Calculated properties

PBEsol predicts that CsKGe₂I₆ (R3m) (remark: doubtful: the cell and its end members may not have kept one structure) has a CsGeI₃–KGeI₃ mixing energy (R3m endmembers as reference) of 0.599 meV/atom.